Simulation summary

HSE06 ΔSCF on r2SCAN+rVV10 geometries predicts that a surface Hf atom (bonded to 7 O; 2.6 Å below the adsorbate-free surface's top heavy atom) beside intact adsorbed HfCp(NMe2)3 on amorphous HfO2 with 6.7 OH per nm² (coverage 0.84 per nm²) (remark: its lab check passed, but had no case like this; one small patch, and a learned potential made the glass; at best metastable, as a reacted form is lower; a bond of the surface opens; less sure for a transition metal in a compound) has a Hf 4f7/2 core-level shift with respect to the substrate line of 0.62 eV.

r2SCAN ΔSCF on r2SCAN+rVV10 geometries predicts that a Hf atom (in C11H24HfN3; bonded to 3 N and 5 C, and to O of the surface) of reacted HfCp(NMe2)3 (turned into C11H24HfN3 (with H from the slab, on O)) on non-crystalline SiO₂ carrying 4.1 OH per nm² of surface (surface coverage 0.69 nm⁻²) (remark: not checked against measurements; one small patch, and a learned potential made the glass; the surface is metastable, as it has a lower form; other products may be lower; less sure for a transition metal in a compound) has a hafnium 4f7/2 binding energy minus that of hafnium bonded to 3 nitrogen and 5 carbon atoms in gaseous HfCp(NMe2)3 of 0.75 eV, an initial-state part of the Hf 4f7/2 shift (relative to Hf bonded to 3 N and 5 C in gaseous HfCp(NMe2)3) of 1.27 eV and a final-state (screening) part of the Hf 4f7/2 shift (relative to Hf bonded to 3 N and 5 C in gaseous HfCp(NMe2)3) of -0.52 eV.